Calculated properties

Ag₂ZnMgCs₂S₄ (C222, orthorhombic) / SCAN (remark: doubtful: it includes the strain energy of another functional's geometry) / formation energy referenced to the Cmme phases of CsMgAgS₂ and CsZnAgS₂: -2.049 meV atom⁻¹